| Crystal | Symmetry | Case | Functional | Remark | Result |
|---|---|---|---|---|---|
| an extra Ir atom in organosilicate glass (SiCOH) with two methyl groups to three Si | - | charge -1, mean over cells' lowest sites | r²SCAN | this method missed its lab check; the glass is a bond-switching model | NN distance around Ir 1.69 Å |
| W | Im-3m | substitutional Ir on the W site at the 1/2⟨111⟩ edge dislocation, b = 1/2⟨111⟩, ξ ∥ ⟨112⟩, (110) glide plane, defect repeated periodically every 7.7 Å along the line | GGA-PBEsol | - | Ir nearest-neighbour distance in bulk 2.76 Å; Lowdin charge of Ir, bulk 0.30 e |